Calculated properties

1. CsKRuF$_{6}$ (space group Cm, No. 8): r2SCAN energy above hull (E$_{hull}$) 20 meV/atom, atomization energy per atom 4.04 eV per atom, ρ 4.15 g/cm^3
2. C18H16CoN14O2 (space group P-1): r2SCAN+rVV10 electron occupation of the 2p subshell per nitrogen atom 3.4, barycentre of the filled part of the N 2p band referenced to the valence band edge E$_{v}$ -4.72 eV, electron occupation of the 1s subshell per hydrogen atom 0.6, barycentre of the filled part of the H 1s band referenced to the valence band edge E$_{v}$ -7.36 eV
3. Ca$_{2}$TaNbN$_{4}$ (space group P2/m, No. 10): r2SCAN absolute value of eQV_zz/h at the niobium nucleus 20.7 MHz, highest-frequency Nb NQR line 3.45 MHz
4. ReO2Cl3 (space group Pnnm): r2SCAN with spin–orbit coupling spin-splitting energy ΔE (VB) 0.00 meV, linear spin-splitting coefficient for holes 0.00 eV Å, conduction-band spin splitting Δ$_{c}$ 0.00 meV, conduction-band spin-splitting coefficient α 0.00 eV Å
5. Zr$_{3}$NiAl$_{3}$Ge$_{2}$ (space group P-62m, No. 189): r2SCAN product of resistivity and electron mean free path along the least favourable axis 53.3 ×10⁻¹⁶ Ω m²
6. Hf$_{4}$AgIn (space group Cmmm, No. 65): r2SCAN mean interband ε″ (800–2500 nm) 34
7. BaCuZn2F8 (space group P-1): r2SCAN magnetic moment on the copper atom 0.78 μB
8. InAlCl4 (space group Pnma): r2SCAN+rVV10 electron m* (∥ a) 0.67 m0, electron mass parallel to the b-axis 1.5 m0, electron effective mass along the c axis 1.6 m0
9. RbPuGeSe$_{3}$ (space group P2$_{1}$/m, No. 11): r2SCAN+rVV10 Pu-site μ$_{spin}$ magnitude (incl. SOC) 4.63 μB, total spin moment (SOC included) 4.86 μB per formula unit
10. Y2Ru2Sn (space group Immm): r2SCAN product of resistivity and electron mean free path along the least favourable axis 18.7 ×10⁻¹⁶ Ω m²
11. Li$_{3}$Sc$_{3}$RhO$_{8}$ (space group R-3m, No. 166): r2SCAN shifted to the HSE06 gap n$_{⊥c}$ (λ = 589 nm) 1.88, refractive index n$_{c}$ at 589 nm 1.71
12. TbPd₂Si₂ (space group I4/mmm, tetragonal): r2SCAN elastic stiffness C11 216 GPa, elastic stiffness C12 75.9 GPa, elastic stiffness C13 121 GPa, elastic stiffness C33 231 GPa, elastic stiffness C44 72.5 GPa, elastic stiffness C66 48.3 GPa
13. SrBiCuS$_{3}$ (space group Pnma, No. 62): r2SCAN shifted to the HSE06 gap with spin–orbit coupling computed onset energy in excess of the band gap E$_{g}$ 0.24 eV, threshold energy for direct absorption of 10 per micrometer 2.09 eV, absorption coefficient at 589 nm from direct transitions 11 per μm, photovoltaic efficiency limit of a 0.5 μm film from direct optical transitions 25.7 %
14. Ba2RhF8 (space group C2/m): r2SCAN electron occupation of the 5p subshell per barium atom 5.9, barycentre of the filled part of the Ba 5p band referenced to the valence band edge E$_{v}$ -9.86 eV, electron occupation of the 4d subshell per rhodium atom 6.6, barycentre of the filled part of the Rh 4d band referenced to the valence band edge E$_{v}$ -3.30 eV, electron occupation of the 2p subshell per fluorine atom 5.7, barycentre of the filled part of the F 2p band referenced to the valence band edge E$_{v}$ -3.12 eV
15. TiCo$_{2}$Zn (space group P4/mmm, No. 123): r2SCAN largest local spin moment inside an integration sphere 1.21 μB
16. CrFe$_{14}$Si (space group Cmmm, No. 65): r2SCAN unscreened plasma frequency 3.63 eV, rms Fermi velocity ⟨v_F²⟩^(1/2) 3.23 ×10⁵ m/s, ρ$_{0}$ × λ 14.9 ×10⁻¹⁶ Ω m², minimum plasma energy ħω_p 3.51 eV, maximum plasma energy ħω_p 3.77 eV, electrical resistivity times electron mean free path (ρ·λ) for transport along the best axis 14.0 ×10⁻¹⁶ Ω m²
17. CsMgTiF$_{6}$ (space group Imma, No. 74): r2SCAN+U electron mass parallel to the b-axis 3.3 m0
18. Ag$_{2}$Zn$_{2}$Ga (space group C2/c, No. 15): r2SCAN average Bader volume per Ag atom 17.7 Å3, average Bader volume per Zn atom 13.8 Å3, average Bader volume per Ga atom 15.7 Å3
19. Rb3CuSe2 (space group R-3c): r2SCAN+rVV10 electron eff. mass (ab plane) 0.44 m0, electron effective mass along the c axis 0.31 m0
20. RbNaIn$_{2}$Br$_{6}$ (space group R3, No. 146): r2SCAN+rVV10 minimum In–Br interatomic distance 2.69 Å, minimum Na–Br interatomic distance 3.06 Å, minimum Rb–Br interatomic distance 3.32 Å
21. KAgF4 (space group I4/mcm): r2SCAN K/μ 2.87, longitudinal wave speed c$_{L}$ 3.33 km/s, shear wave velocity 1.62 km/s, Debye velocity 1.83 km/s, Debye characteristic temperature 214 K, minimum lattice contribution to the thermal conductivity 0.57 W/m·K
22. Bi$_{4}$CoFe$_{3}$O$_{12}$ (space group P1, No. 1): r2SCAN+U energy above hull (E$_{hull}$) 18 meV/atom, ρ 7.72 g/cm^3, formation energy per atom including spin-orbit coupling -1.371 eV per atom
23. La$_{2}$Ni$_{3}$Al$_{5}$ (space group Ibam, No. 72): r2SCAN formation energy -0.54 eV per atom
24. Cu2ZnB2O6 (space group P21/c): r2SCAN+U minimum B–O interatomic distance 1.33 Å, minimum Cu–O interatomic distance 1.87 Å, minimum Zn–O interatomic distance 2.02 Å
25. V2Re (space group I4/mmm): r2SCAN total DOS at the Fermi energy calculated with SOC 0.44 per eV per atom
26. SrMn2(PO4)2 (space group R-3): r2SCAN+U shifted to the HSE06 gap long-wavelength index of refraction 1.74, high-frequency dielectric constant ε$_{∞}$ 3.02, refractive index n (λ = 589 nm) 1.76, zero-frequency electronic birefringence Δn(0) 0.007, optical anisotropy Δn (589 nm) 0.007, V$_{d}$ 61
27. NiGa$_{3}$ (space group Pnma, No. 62): r2SCAN average Bader volume per Ni atom 13.6 Å3, average Bader volume per Ga atom 15.0 Å3
28. PtAu$_{6}$Zn$_{10}$ (space group P-31m, No. 162): r2SCAN unscreened plasma frequency 5.80 eV, rms Fermi velocity ⟨v_F²⟩^(1/2) 9.09 ×10⁵ m/s, ρ$_{0}$ × λ 14.1 ×10⁻¹⁶ Ω m², minimum plasma energy ħω_p 5.29 eV, maximum plasma energy ħω_p 6.69 eV, electrical resistivity times electron mean free path (ρ·λ) for transport along the best axis 11.2 ×10⁻¹⁶ Ω m²
29. YRhPdGe$_{2}$ (space group P4/nmm, No. 129): r2SCAN absolute value of eQV_zz/h at the palladium nucleus 30.9 MHz, highest-frequency Pd NQR line 9.28 MHz
30. UB$_{4}$O$_{8}$ (space group C2/c, No. 15): r2SCAN+U U-site μ$_{spin}$ magnitude (incl. SOC) 1.65 μB, total spin moment (SOC included) 1.91 μB per formula unit
31. RhZnAl2 (space group I-4m2): r2SCAN C$_{abs}$/V of a small sphere in water (400–700 nm) 15 μm²/μm³, C$_{abs}$/V of a small sphere in water (700–1350 nm) 7.3 μm²/μm³
32. vulcanite CuTe: r2SCAN+rVV10 (remark: metallic, and in good metals electrons carry most of the heat) κ$_{e}$ at 300 K (Wiedemann–Franz, PBEsol+SOC) 23 W/m·K, K/μ 1.81, longitudinal wave speed c$_{L}$ 2.69 km/s, shear wave velocity 1.52 km/s, Debye velocity 1.69 km/s, Debye characteristic temperature 178 K, minimum lattice contribution to the thermal conductivity 0.40 W/m·K